Simulation summary

Formula & Space group & Method & Rashba coupling strength α$_R$ at the bottom of the conduction band in r2SCAN [eV Å] & r2SCAN VBM valley splitting [meV] \\
\hline
SrAg$_2$GeS$_4$ & I222 & r2SCAN with spin-orbit coupling & 0.03 & 0.000 \\